Simulation summary

Within transition-state theory on rev-vdW-DF2//r2SCAN+rVV10, the reaction MoCl5 → MoCl4* + Cl* at a full inhibitor layer of acetic acid (bound by AcOH → C2H3O2* + ½ H2; 6.8 per nm²) on clean cobalt (0001) surface (supercell area 1.47 nm², p_gas = 10 Pa) (remark: not checked against measurements; a product has no bond to the surface, and might desorb; each molecule is taken to wait as the bound ion; from a constrained structure, not a true saddle; the inhibitors move aside, over an unknown barrier; with estimated vibrations) is found to have a log k_b (base 10, backward reaction, s⁻¹) at 400 °C of 5.2.